1. V_O near the a-Al₂O₃/1L-MoS₂ interface, within a-Al₂O₃, 6.3 Å beyond interface 2, first shell of 3 Al: TASK (remark: one site in one model; one charge is only metastable; includes a wider rearrangement of the stack; not converged with the cell's size; an unsure charge correction; the same calculation in HSE06 missed its lab check) E(+1/0) − E_v, 1L-MoS₂ 2.21 eV
2. gas-phase proton-transfer reaction Ru(CH₃O)F₄ + CH₃OH → Ru(CH₃O)₂F₃ + HF: PBE0-D3(BJ)//ωB97X-D3(BJ) (remark: the same calculation in ωB97M-V missed its lab check on transition metals' reaction enthalpies; a ground state's spin is unsure) enthalpy change of the reaction at 298 K -15.9 kJ mol⁻¹
3. rhodium metal [Fm3̄m], cleavage fracture on a (111) plane decorated with Fe_Rh substitutional defects, 4.0 Fe atoms/nm² (1 per 4 primitive surface cells), charge-neutral supercell, cleaved between atomic layers 2.19 Å apart: r²SCAN (remark: r2SCAN probably overstates the clean faces' magnetism) traction at a rigid opening displacement of 0.25 Å 28.5 GPa, traction at a rigid opening displacement of 0.45 Å 33.9 GPa, traction at a rigid opening displacement of 0.65 Å 32.2 GPa, traction at a rigid opening displacement of 0.9 Å 26.8 GPa, traction at a rigid opening displacement of 1.4 Å 15.3 GPa, traction at a rigid opening displacement of 2.2 Å 5.17 GPa
4. clean (101) surface of anatase TiO₂, band of the Mo-O stretch of O bonded to Mo and two Ti (one mode per cell) at the reacting site before the step MoO2Cl* → MoO2* + Cl* (earlier: MoO2Cl2 dissociates at its bond to Cl), 1.2 nm² surface cell: r2SCAN+rVV10 (remark: such values missed their lab check in r2SCAN+rVV10) harmonic frequency 776 cm^-1
5. (101)-oriented α-cristobalite SiO₂ with surface concentrations of 2.4 × 10¹⁴ OSi(CH3)3/cm² and 2.4 × 10¹⁴ OH/cm², O atom (in CH2O; bonded to C, and to Si of the surface; accepting an H bond from O) of reacted HCHO (turned into C2H5O (with CH3 from the slab, on Si)), θ = 0.61 nm⁻²: r2SCAN+rVV10 (remark: one of several forms of this termination; other products may be lower) r(O-C) 1.43 Å, O–Si bond length to the surface 1.66 Å, acceptor···H separation in the H bond accepted from O–H 1.70 Å, vertical position with respect to the top non-H surface atom prior to adsorption -1.9 Å
6. 4H-silicon carbide, Al_C, quasi-cubic C site, spin moment 0 μB in charge state +5 and 1 μB in charge state +4: r²SCAN (remark: it has rearranged away from the named sites; an unsure charge correction; one charge would lose its carrier to a band) mass-weighted displacement ΔQ between charge states +5 and +4 1.05 amu^½ Å, maximum ionic displacement between the +5 and +4 charge states 0.11 Å
7. interstitial H near the interface of ZrO2/SiO2 on Si(001), 0.4 Å into the amorphous ZrO2 from interface 2, the first interface of SiO2 with ZrO2, bonded to 1 O at charge +1, bonded to 2 Zr at charge -1, Fermi level at the VBM of Si, against H2 molecules: r²SCAN (remark: one site in one model; its depth differs with its charge; not checked against measurements) E^f (q = -1) 0.59 eV
8. CaF2 [Fm-3m], vacancy of F, net spin 0 μB at charge +1 and 1 μB at charge 0: DD-r2SCAN (remark: such values missed their lab check) vertical emission energy for radiative electron capture at charge state +1 0.76 eV, vertical electron photoionization energy of the defect in charge state 0 4.87 eV, vertical emission energy for radiative hole capture at charge state 0 7.89 eV, vertical valence-band-to-defect transition energy, initial charge +1 12.00 eV
9. Ga vacancy with added 3 H near the interface of SiO2 on the polar faces of GaN, 3.3 Å from the SiO₂/Ga-face GaN(0001) interface (interface 1), on the GaN side: r²SCAN (remark: one site in one model; not checked against measurements) binding energy (positive if bound) relative to 3 separate atoms of interstitial H 4.8 Å into the GaN (Fermi level at mid-gap of GaN) 9.48 eV, binding energy (positive if bound) relative to 3 separate atoms of interstitial H 4.8 Å into the GaN (Fermi level at the CBM of GaN) 9.14 eV
10. monoclinic zirconium dioxide [P2₁/c], Zrᵢ, overall spin moment 0 μB when the defect charge is +2, 1 μB when it is +1: HISS (remark: a lower electronic state was found; such values missed their lab check) vertical emission energy for radiative electron capture at charge state +2 0.69 eV, vertical electron photoionization energy of the defect in charge state +1 2.24 eV
11. clean (110) facet of RuO₂, ordered monolayer of the amine C12H27N (R-NH2 → RNH2*, R = dodecyl), surface density 2.55 molecules per nm², 1 in each cell: BEEF-vdW on rev-vdW-DF2 geometries (remark: not checked against measurements; r2SCAN+rVV10's magnetism here may be an artefact) substrate workfunction (WF) before SAM deposition 5.78 eV
12. amorphous In-Ga oxide (In:Ga = 1:5), In atom (bonded to 5 O; to 4 O without the defect; 3.05 Å from the defect) at an O vacancy (charge +2; the missing O was bonded to 1 In and 2 Ga; nearest metals Ga at 2.4 Å, Ga at 2.6 Å, In at 2.6 Å, In at 3.0 Å and Ga at 3.1 Å): r²SCAN (remark: such values missed their lab check, which had only other elements; a learned potential made the glass; includes a lasting rearrangement of the glass) C_Q (e²qQ/h) of ¹¹⁵In -308 MHz, η_Q 0.87
13. reaction Al(CH3)2Cl* → Al(CH3)2* + Cl* on Al-terminated γ-TiAl(110) precovered with 7.3 Br per nm², supercell area of 1.37 nm²: harmonic transition-state theory on RPBE//rev-vdW-DF2 (remark: the surface itself rearranges; the layer has a lower arrangement that the search missed; may include a further rebuilding of the surface; may be too fast, as any rise to the separated fragments isn't counted) log10(k_1/s⁻¹), forward step, T = 200 °C 6.1, log10(k_1/s⁻¹), forward step, T = 300 °C 7.2, log10(k_1/s⁻¹), forward step, T = 400 °C 7.9
14. hexagonal lanthana, Cu_La, charge 0, atom: O with 3 La at 2.27 to 2.33 Å, 2.5 Å from the defect: PBEsol ΔSCF on r2SCAN geometries (remark: such values missed their lab check) O 1s core-level shift relative to the same site in the perfect crystal -0.48 eV, O 1s XPS chemical shift vs. the mean of all oxygen sites in the defect-free crystal -0.35 eV
15. near-interfacial V_O in an amorphous Al₂O₃/SiO₂ bilayer, both layers amorphous, at a depth of 4.7 Å in amorphous SiO₂ from interface 1, 2-fold coordinated by Si, E_F = E_VBM of a-Al₂O₃, relative to molecular O₂: HSE (remark: one site in one model; its rebonding leaves an atom further out short of a bond; not checked against measurements) E^f (q = +2) 0.85 eV
16. otherwise H-covered Si(001) with a (2×1) reconstruction, reaction GeH3CH3(g) → GeH2CH3* + H* (dissociative adsorption) at neighbouring atoms of two dimers in one row (bare Si and bare Si), 2.36 nm² supercell: RPBE//r2SCAN+rVV10 (remark: not checked against measurements) energy of adsorption before reaction, with negative values for bound states 0.00 eV, reaction energy ΔE, separated reactants → product -2.09 eV
17. bare Co(0001) surface, surface Co atom (bonded to 9 Co, and to Cl of the adsorbate; 0.1 Å above the adsorbate-free surface's top heavy atom; one of 6 alike) beside the adsorbed product of the step TiCl3* → TiCl2* + Cl* (earlier: TiCl4 dissociates at its bond to Cl), θ = 1.19 nm⁻²: r2SCAN ΔSCF on r2SCAN+rVV10 geometries (remark: its lab check passed, but had no case like this; its calibration, in a metal, may not carry over; the product may have lower forms; about the mean of a spin-split line) Co 2p3/2 core-level binding energy relative to E_F (calibrated against one experimental peak) 778.30 eV
18. single H-for-Mo substitution 1.5 Å under the terminating Si plane of Mo₃Si(110), H in a side position in the vacancy, including vacancy formation: rev-vdW-DF2 (remark: this method missed its lab check on pure metals) E_subst(H_Mo) relative to ½ H₂(g) and Mo(s) 1.88 eV, energy of segregation from the corresponding site 4.1 Å deep to this site (negative if favorable) -0.20 eV
19. the aqueous cleavage of the Si-O bond of Si(OH)2-O in the ring Si(OH)2O(SiH2O)3 (a cluster model of SiO2) by H2PO4⁻, 3 further explicit waters, etchant at 1 mol/L, associative path: ωB97M-V/SMD//B3LYP-D4 (remark: this method missed its lab check; in ωB97M-V/SMD it lies below a neighboring minimum, so is no barrier from that side) G_rel of the 3rd TS (Si-O bond-breaking step, T = 25 °C, zero at isolated reactants) 64.1 kJ mol⁻¹
20. gas-phase dissociation Cu(OH)(iPr-amd) → Cu(OH) + iPr-amd, iPr-amd: N,N'-diisopropylacetamidinato: r2SCAN-D4//ωB97X-D3(BJ) (remark: not checked against measurements) BDE at 0 K 3.08 eV
21. amorphous-phase Na₂Si₂O₅, reaction Na-O + NH3 → Na-NH2 + H-O of one molecule with one Na-O bond, for one 2.27 Å bond chosen for a low-energy transition state, attacked Na bonded to 4 O, leaving O bonded to 1 Si and 3 Na at 88°, 120° and 139° to that bond: transition-state theory on r2SCAN+rVV10 (remark: not checked against measurements; a learned potential made the glass; other bonds change too; the search is unsure in glasses with a metal; rough, as the saddle's unstable mode wasn't resolved; includes a lasting rearrangement of the glass; a higher saddle may lie on the way; no tunnelling or back reaction) log10 of the reaction rate per bond in s⁻¹ at 400 °C, in equilibrium with the gas at 1 bar 2.1, log10 of the reaction rate per bond in s⁻¹ at 900 °C, in equilibrium with the gas at 1 bar 3.6
22. reaction Al(C2H5)2(EtCp)* → Al(C2H5)2* + (EtCp)* on Al-terminated RuAl(100): harmonic transition-state theory on optB88-vdW//rev-vdW-DF2 (remark: the same calculation in rev-vdW-DF2 missed its lab check on barriers; an adsorbate's ring lies on the surface, and has nearly left its metal; no saddle, and the path may rise further) log10(k_1/s⁻¹), forward step, T = 200 °C 12.0, log10(k_1/s⁻¹), forward step, T = 300 °C 12.1, log10(k_1/s⁻¹), forward step, T = 400 °C 12.2
23. In₂O₃ with an amorphous structure, In atom (neighbours O at 2.08, 2.08, 2.12, 2.18 and 2.18 Å; nearest metal In at 3.24 Å; 2.55 Å from the defect) at interstitial H (charge +1; as a hydroxyl; nearest metals In at 2.5 Å, In at 2.6 Å, In at 2.7 Å, In at 2.8 Å and In at 3.0 Å): r2SCAN ΔSCF (remark: not checked against measurements; a learned potential made the glass; without the cell's charged background, about 0.2 eV higher per unit of positive charge) XPS chemical shift ΔE_b of the In 3d level relative to its mean in the defect-free film 0.29 eV
24. aqueous Sc-O scission with H₂O₂ as the etching species (no O-O cleavage, Sc(OH)₂(H₂O)-OSc(OH)₂(H₂O) cluster for Sc₂O₃), plus 3 explicit H2O, etchant conc. 1 M, route beginning with attachment of the incoming group to the metal: r2SCAN-D4/SMD//B3LYP-D4 (remark: this method missed its lab check; in ωB97M-V/SMD it lies below a neighboring minimum, so is no barrier from that side; includes the metal's uptake of water; the metal may hold too few waters; forms with a further bridge, which can be much lower, were left out) relative free energy of the second transition structure (H transfer) at 25 °C, with the sum of the isolated reactants set to zero -88.9 kJ mol⁻¹
25. SiO₂ on 4H-SiC(0001) and (000-1), C atom (bonded to 1 P at 1.80 Å and 3 Si at 1.91 to 1.92 Å; bonded to the added P; 1.4 Å into the 4H-SiC from the interface at the Si face (0001) of 4H-SiC) at a Si dangling bond (backed by three C) with P in place of the Si (charge +1; spin moment 1 μB; 0.9 Å into the 4H-SiC from the interface at the Si face (0001) of 4H-SiC) in a stack: HSE06 ΔSCF (remark: atoms' shifts narrowly missed their lab check; one small model of the interface; the mean of any spin-split line) C 1s binding energy shift with respect to the same atom without the defect 1.39 eV
26. bond scission in (CH₃)₂NNH₂* to give N(CH₃)₂* and NH₂* on Mo(110) with a pre-existing CH₂CHCHCH₂ adlayer of density 1.8 nm⁻², supercell area of 1.12 nm²: harmonic transition-state theory on RPBE//rev-vdW-DF2 (remark: the layer has a lower arrangement that the search missed; may be too fast, as any rise to the separated fragments isn't counted) log10(k_1/s⁻¹), forward step, T = 200 °C 12.7, log10(k_1/s⁻¹), forward step, T = 300 °C 12.9, log10(k_1/s⁻¹), forward step, T = 400 °C 13.1
27. gallium nitride, Al_Ga–Mn_Ga pair, charge +1, spin 3/2, about C1 symmetry, nucleus: Al with 4 N at 1.88 to 1.90 Å, part of the defect, 3.21 Å from the atom with the most spin: r2SCAN on HSE06 geometries (remark: the sign means little, as η is near 1) e²qQ/h of ²⁷Al -1.59 MHz
28. a-In–Ga–Zn–O with cation ratio In:Ga:Zn = 2:2:1, O atom (neighbours Zn at 1.93 Å (which has 5 O), In at 2.13 Å (5 O), In at 2.23 Å (6 O), In at 2.61 Å (6 O)), undefected host, quenched structure no. 8, broadening width 1 eV, energies corrected to reproduce the experimental peak in ZnO: LAK with a full core hole on r2SCAN geometries (remark: such values missed their lab check; a learned potential made the glass) X-ray absorption peak energy E_p (O K edge, 5th of 5 peaks) 546.5 eV
29. fluorinated monoclinic HfO₂(1̄11) surface with 18.3 F atoms per nm², recoil ejection of HfF5 from the surface, HfF₅ with its shared ligands kicked outward normal to the surface, its Hf bonded to 3 surface O atoms and its F atoms making 7 bonds to surface Hf, Hf 1.78 Å under the uppermost atom, 1.31 nm², 0 K: r2SCAN molecular dynamics (remark: not checked against measurements; may be off, as the trajectory didn't conserve energy well) estimated outward kinetic energy of the ejected HfF₄ after a recoil of 11.4 eV 0.07 eV
30. ruthenium monosilicide [Pm3̄m], Os solute, chemical-potential range limited by precipitation of the pure elements or by vacancies forming spontaneously, without other compounds as competing phases: RPBE on r2SCAN geometries (remark: the same calculation in r2SCAN missed its lab check; this route is in doubt) Ru-rich equilibrium activation enthalpy of diffusion via V_Ru, with its most stable site as the zero of energy 5.28 eV, activation energy for Ru-vacancy-mediated diffusion at equilibrium under Si-rich conditions, referenced to the most stable site 4.81 eV
31. reaction Co(EtCp)2* → Co(cyclo[C(CHCH3)CHCHCHCH])(EtCp)* + H* on Si-terminated CoSi2(111) precovered with 8.1 H per nm², supercell area of 1.49 nm²: rev-vdW-DF2 (remark: this method missed its lab check on clean surfaces' barriers; the layer has a lower arrangement that the search missed) intrinsic activation energy of the surface step, from the adsorbed reactant 1.26 eV
32. CH3CHI adsorbed on Ru(0001) precovered with 3.1 Me-amd per nm², 1.59 nm² cell, Me-amd: N,N'-dimethylacetamidinate: r2SCAN+rVV10//rev-vdW-DF2 (remark: the same calculation in rev-vdW-DF2 missed its lab check on clean surfaces) formation energy relative to CH₄(g), HI(g) and H₂(g) 2.58 eV